Calculated properties

α-quartz GeO2 (P3121), F on O's site next to F on O's site, charge +1, spin 1/2, about C1 symmetry, nucleus: Ge with 3 O at 1.73 to 2.08 Å, part of the defect and with the most spin by DD-PBE0 on HSE06 geometries (remark: this charge is never the stable one; the isotropic part lacks core polarization) => isotropic ⁷³Ge hyperfine constant -1020 MHz, ⁷³Ge dipolar hyperfine constant T (A∥ = a_iso + 2T) -18.0 MHz